First-principles data

We ran WC on a selenium substitutional on oxygen (Se_O) (site 3 of 3) in Ta2O5 (tantalum pentoxide) [#65] (1 out of 30) (remark: doubtful: it includes the strain energy of another functional's geometry) and found that its substitutional energy is 4.7 eV.
When BaRu2O6 [#162] is calculated with DFT-r2SCAN (remark: doubtful: the average over energy may be far from the value at the Fermi level itself, and can even change the other way), the DOS within ~0.4 eV of EF is 0.570 states/eV per atom.
When the (110) surface plane of VRhSb [#216] (d_slab = 4.2 Å) is calculated with DFT-HSE06, the computed band gap is 0.0 eV.
When neutral lead on the zirconium site (Pb_Zr) (8-fold site) in Zr5Pb3Sb [#193] (36-atom supercell) is calculated with rev-vdW-DF2, the DOS within ~0.4 eV of EF is 0.589 states/eV per atom.